Computed values

Within GGA-PBEsol, bcc tantalum metal (at 4 gigapascals) is found to have a near-Fermi-level density of states (DOS, window half-width ≈ 0.2 eV) of 1.279 states/eV per atom, a mean Fermi velocity ⟨v_F⟩ of 6.265 10⁵ m/s and a temperature of fusion (T_fus) of 3335 K. In the lab, Ta (Im-3m) at ambient pressure shows a melting point of 3269 K (commercially pure).